Y6GaBi2 in P31m, Lu_Y (11-fold site), 1 out of 18
functional: AM05
DOS near EF (about ±0.4 eV): 1.373 states/eV per atom

AgIn4AlTe8 in P-42m, Bi_Te (next to 1 Ag and 2 In), 1 out of 16
functional: r²SCAN+rVV10
remark: doubtful: it includes the strain energy of another functional's geometry
substitutional energy: 1.17 eV

Sr2RhCoSi2 in P-4m2
functional: DFT-HSE06
DOS near EF (about ±0.4 eV): 0.381 states/eV per atom
G_VRH: 30.11 GPa
Young's modulus E in the Hill approximation: 71.66 GPa
C11: 142.0 GPa
C12: 28.65 GPa
C13: 17.21 GPa

Cd6HgS3Te4 in R3m, neutral V_S (site 3 of 3), 42-atom supercell, referenced to the pure elements
functional: DFT-PBEsol
E_form: 2.56 eV

Cu2Au3Sn in P1
functional: DFT (LDA)
remark: doubtful: the cells may differ in a second way, such as a distortion that only some of them made, so their differences needn't come from the stated change
DOS near EF (about ±0.4 eV): 0.315 states/eV per atom

SrRhIrGe2 in I-4m2, neutral V_Rh, 25-atom supercell, referenced to the pure elements
functional: rev-vdW-DF2
remark: doubtful: it includes the strain energy of another functional's geometry
E_form: 1.17 eV

CuO in P42/mmc, S_O, 1 out of 16
functional: GAM
remark: doubtful: a missing or small moment may come from starting with too little spin, or none
DOS near EF (about ±0.4 eV): 0.582 states/eV per atom

Pt3NiAl4 in P4/mmm, neutral V_Pt (8-fold site), supercell size: 32 atoms
functional: r²SCAN+rVV10
DOS near EF (about ±0.4 eV): 0.360 states/eV per atom